Calculated properties

transition state of the gas-phase reaction MoH2Cp2 + Si(NH2)4 → MoH(NHSi(NH2)3)Cp2 + H2, singlet path; second reactant: a molecular model of an amino group; surface modeled: silicon nitride by ωB97X-D3(BJ) → absolute value of the imaginary frequency 565 cm-1, d(Mo–H) of the additional bond between the reactants 2.42 Å, order of the additional molybdenum-hydrogen bond between the two reacting species from Mayer analysis 0.14, Hirshfeld fragment charge (first reactant) -0.06 e
second transition state of Zr-O bond cleavage in the ZrO2 cluster model Zr(OH)2F-OZr(OH)3 by H2O2 in aqueous solution, the O-O bond of H2O2 retained, 3 further explicit waters, etchant at 1 mol/L, a path on which the metal first binds the new group; at this point: H transfer by B3LYP-D4/C-PCM → absolute value of the imaginary frequency 598 cm-1
the transition state of the gas-phase ligand exchange SiH(CH3)2(N(CH3)2) + AlH3 → SiH2(CH3)(N(CH3)2) + AlH2(CH3), singlet path by ωB97X-D3(BJ) → absolute value of the imaginary frequency 194 cm-1, d(Si–Al) of the additional bond between the reactants 2.62 Å, order of the additional silicon-aluminum bond between the two reacting species from Mayer analysis 0.27, Hirshfeld fragment charge (first reactant) 0.09 e